r2SCAN+rVV10 run on amorphous Si56Al22B22 oxynitride with 22% N (remark: a learned potential made the glass) finished: harmonic heat capacity (100 K) = 0.249 J/(g K), harmonic heat capacity (150 K) = 0.407 J/(g K), harmonic heat capacity (200 K) = 0.545 J/(g K), harmonic heat capacity (250 K) = 0.663 J/(g K), harmonic heat capacity (300 K) = 0.763 J/(g K), harmonic heat capacity (400 K) = 0.916 J/(g K)
DFT (r2SCAN) run on amorphous Ti65P18Al17 (remark: a learned potential made the glass) finished: harmonic heat capacity (500 K) = 0.578 J/(g K), harmonic heat capacity (600 K) = 0.586 J/(g K)
r2SCAN+rVV10 run on a-Al0.62Lu0.38O1.5 (remark: a learned potential made the glass) finished: harmonic heat capacity (500 K) = 0.502 J/(g K), harmonic heat capacity (600 K) = 0.524 J/(g K)
r2SCAN+rVV10 run on amorphous Ge12Te88 (remark: a learned potential made the glass) finished: harmonic heat capacity (500 K) = 0.204 J/(g K), harmonic heat capacity (600 K) = 0.205 J/(g K)
DFT (r2SCAN) run on amorphous Mo56Ni32Nb12 (remark: a learned potential made the glass) finished: harmonic heat capacity (100 K) = 0.183 J/(g K), harmonic heat capacity (150 K) = 0.235 J/(g K), harmonic heat capacity (200 K) = 0.260 J/(g K), harmonic heat capacity (250 K) = 0.272 J/(g K), harmonic heat capacity (300 K) = 0.280 J/(g K), harmonic heat capacity (400 K) = 0.288 J/(g K)
r2SCAN+rVV10 run on a-La0.5Ta0.19Hf0.17Bi0.14O1.77 (remark: a learned potential made the glass) finished: harmonic heat capacity (100 K) = 0.144 J/(g K), harmonic heat capacity (150 K) = 0.201 J/(g K), harmonic heat capacity (200 K) = 0.242 J/(g K), harmonic heat capacity (250 K) = 0.271 J/(g K), harmonic heat capacity (300 K) = 0.292 J/(g K), harmonic heat capacity (400 K) = 0.317 J/(g K)
r2SCAN+rVV10 run on a-Ge0.31Te0.06Se0.63 (remark: a learned potential made the glass) finished: harmonic heat capacity (100 K) = 0.210 J/(g K), harmonic heat capacity (150 K) = 0.254 J/(g K), harmonic heat capacity (200 K) = 0.275 J/(g K), harmonic heat capacity (250 K) = 0.287 J/(g K), harmonic heat capacity (300 K) = 0.294 J/(g K), harmonic heat capacity (400 K) = 0.302 J/(g K)
r2SCAN+rVV10 run on amorphous Hf55Nb45 oxide (remark: a learned potential made the glass) finished: harmonic heat capacity (500 K) = 0.406 J/(g K), harmonic heat capacity (600 K) = 0.420 J/(g K)
r2SCAN+rVV10 run on amorphous silicon calcium yttrium oxynitride (Ca/(Si+Ca+Y) = 0.21, Y/(Si+Ca+Y) = 0.13, N/(N+O) = 0.29) (remark: a learned potential made the glass) finished: harmonic heat capacity (100 K) = 0.237 J/(g K), harmonic heat capacity (150 K) = 0.373 J/(g K), harmonic heat capacity (200 K) = 0.485 J/(g K), harmonic heat capacity (250 K) = 0.576 J/(g K), harmonic heat capacity (300 K) = 0.650 J/(g K), harmonic heat capacity (400 K) = 0.758 J/(g K)
r2SCAN+rVV10 run on a-La0.38Ti0.33Zr0.29O1.81 (remark: a learned potential made the glass) finished: harmonic heat capacity (500 K) = 0.509 J/(g K), harmonic heat capacity (600 K) = 0.524 J/(g K)
DFT (r2SCAN) run on amorphous Co0.77B0.23 alloy (remark: a learned potential made the glass) finished: harmonic heat capacity (500 K) = 0.489 J/(g K), harmonic heat capacity (600 K) = 0.498 J/(g K)
r2SCAN+rVV10 run on amorphous hafnium silicon oxynitride (Si/(Hf+Si) = 0.27, N/(N+O) = 0.48) (remark: a learned potential made the glass) finished: harmonic heat capacity (100 K) = 0.117 J/(g K), harmonic heat capacity (150 K) = 0.173 J/(g K), harmonic heat capacity (200 K) = 0.219 J/(g K), harmonic heat capacity (250 K) = 0.255 J/(g K), harmonic heat capacity (300 K) = 0.283 J/(g K), harmonic heat capacity (400 K) = 0.322 J/(g K)
DFT (r2SCAN) run on amorphous Co0.64Ta0.1B0.26 alloy (remark: a learned potential made the glass) finished: harmonic heat capacity (500 K) = 0.396 J/(g K), harmonic heat capacity (600 K) = 0.405 J/(g K)
DFT (r2SCAN) run on a-W0.77Si0.05N0.18 (remark: a learned potential made the glass; some cells are partly ordered) finished: harmonic heat capacity (500 K) = 0.163 J/(g K), harmonic heat capacity (600 K) = 0.166 J/(g K)
r2SCAN+rVV10 run on a-Ge0.07Sb0.25Se0.68 (remark: a learned potential made the glass) finished: harmonic heat capacity (500 K) = 0.275 J/(g K), harmonic heat capacity (600 K) = 0.277 J/(g K)
r2SCAN+rVV10 run on a-Ge0.15P0.12Se0.73 (remark: a learned potential made the glass) finished: harmonic heat capacity (100 K) = 0.225 J/(g K), harmonic heat capacity (150 K) = 0.272 J/(g K), harmonic heat capacity (200 K) = 0.298 J/(g K), harmonic heat capacity (250 K) = 0.313 J/(g K), harmonic heat capacity (300 K) = 0.322 J/(g K), harmonic heat capacity (400 K) = 0.331 J/(g K)
r2SCAN+rVV10 run on a-Ag0.13P0.09Te0.73Se0.05 (remark: a learned potential made the glass) finished: harmonic heat capacity (500 K) = 0.217 J/(g K), harmonic heat capacity (600 K) = 0.217 J/(g K)
r2SCAN+rVV10 run on amorphous Zn52In29Si19 oxide (remark: a learned potential made the glass) finished: harmonic heat capacity (100 K) = 0.214 J/(g K), harmonic heat capacity (150 K) = 0.305 J/(g K), harmonic heat capacity (200 K) = 0.375 J/(g K), harmonic heat capacity (250 K) = 0.427 J/(g K), harmonic heat capacity (300 K) = 0.466 J/(g K), harmonic heat capacity (400 K) = 0.518 J/(g K)
r2SCAN+rVV10 run on amorphous Al73Si27 oxide (remark: a learned potential made the glass) finished: harmonic heat capacity (100 K) = 0.234 J/(g K), harmonic heat capacity (150 K) = 0.402 J/(g K), harmonic heat capacity (200 K) = 0.549 J/(g K), harmonic heat capacity (250 K) = 0.672 J/(g K), harmonic heat capacity (300 K) = 0.771 J/(g K), harmonic heat capacity (400 K) = 0.913 J/(g K)
r2SCAN+rVV10 run on amorphous silicon aluminum zirconium oxynitride (Al/(Si+Al+Zr) = 0.3, Zr/(Si+Al+Zr) = 0.11, N/(N+O) = 0.34) (remark: a learned potential made the glass) finished: harmonic heat capacity (500 K) = 0.877 J/(g K), harmonic heat capacity (600 K) = 0.932 J/(g K)
r2SCAN+rVV10 run on amorphous Hf39Al34Si27 oxide (remark: a learned potential made the glass) finished: harmonic heat capacity (500 K) = 0.513 J/(g K), harmonic heat capacity (600 K) = 0.538 J/(g K)
r2SCAN+rVV10 run on a-Hf0.36Al0.33Si0.31O1.84 (remark: a learned potential made the glass) finished: harmonic heat capacity (500 K) = 0.532 J/(g K), harmonic heat capacity (600 K) = 0.558 J/(g K)
r2SCAN+rVV10 run on a-Ge0.06Sb0.24Se0.7 (remark: a learned potential made the glass) finished: harmonic heat capacity (100 K) = 0.208 J/(g K), harmonic heat capacity (150 K) = 0.241 J/(g K), harmonic heat capacity (200 K) = 0.257 J/(g K), harmonic heat capacity (250 K) = 0.265 J/(g K), harmonic heat capacity (300 K) = 0.269 J/(g K), harmonic heat capacity (400 K) = 0.274 J/(g K)
r2SCAN+rVV10 run on amorphous silicon-hydrogen (88 at.% Si and 12 at.% H, density 2.099 g/cm³) (remark: a learned potential made the glass) finished: harmonic heat capacity (100 K) = 0.305 J/(g K), harmonic heat capacity (150 K) = 0.478 J/(g K), harmonic heat capacity (200 K) = 0.609 J/(g K), harmonic heat capacity (250 K) = 0.700 J/(g K), harmonic heat capacity (300 K) = 0.764 J/(g K), harmonic heat capacity (400 K) = 0.841 J/(g K)